First-principles data

The (112) surface of NdGaSb2 (I-42d) was studied in r²SCAN+rVV10, where its surface formation energy equals 0.87 J/m^2.
Within r²SCAN+rVV10, monoclinic Zn₂Sn₂SbP₃ (#5) is found to have a V/N of 24.3 A^3/atom.
Ba2As2O7 (P-1) was studied in r2SCAN meta-GGA, where its net magnetic moment μ equals 0.00 Bohr magnetons per atom.
tetragonal AgGaTe₂ (#122) was studied in HSE06 hybrid DFT, where its computed band-gap energy equals 1.19 eV. In the lab, it shows a band gap of 1.32 eV (chalcopyrite, 298 K, direct).
2H-MoS₂ was studied in PBEsol, with HSE06's band energies, where its acoustic-mode share of the resistance to electron transport, to the nearest 5 percent equals 25 %, its τ_m (electrons) equals 72 fs, its electron mobility along the highest-mobility axis (full matrix elements) equals 300 cm² V⁻¹ s⁻¹, its abs(S) at n_e = 10¹⁸ cm⁻³ (same model) equals 530 μV/K, its m*_DOS (electrons, HSE06 bands) equals 2.34 m0 and its acoustic scattering fraction of the p-type resistivity ρ_ac/ρ (nearest 5%) equals 70 %.
Within r²SCAN0, orthorhombic Al₉Si₂O₁₆(BO₃) (#31) is found to have a static k value of 6.4.
Within r2SCAN meta-GGA, La5GaSn2 (I4/mcm) is found to have a compression modulus of 43 GPa.
monoclinic Al₄(P₂S₆)₃ (#5) was studied in Boltzmann equation in r²SCAN+rVV10, where its Wigner coherence term as a fraction of the total lattice thermal conductivity at 300 K (r2SCAN, Boltzmann transport) equals 4.37 %, its lattice thermal conductivity anisotropy ratio κ_max/κ_min at 300 K (BTE, r2SCAN) equals 4.02, its lattice thermal conductivity along the least conductive direction at 300 K (BTE, r2SCAN) equals 1.97 W/m·K, its average frequency-normalised phonon linewidth at 300 K (Boltzmann transport, r2SCAN) equals 1.36 % and its average lattice thermal conductivity at 300 K (r2SCAN+rVV10) equals 5.93 W/m·K.
Na2CuFeO4 (P2/m) was studied in r²SCAN+U (remark: the magnetic order is undecided), where its net magnetic moment μ equals 0.00 Bohr magnetons per atom.
Within r²SCANh, Cu2InGaS4 (I-42m) (remark: without LO-TO splitting) is found to have a highest-frequency Γ mode without LO–TO splitting of 368 1/cm.
the tetragonal HfCuSiAs(112) surface (#129) was studied in r2SCAN meta-GGA, where its E_vac − E_F equals 4.45 eV.
rhombohedral ScIn₂Se₄ (#166) was studied in r²SCAN with the coupling to phonons, where its linear specific heat coefficient γ_el (r2SCAN, incl. any SOC correction) equals 21.15 mJ/(mol K²).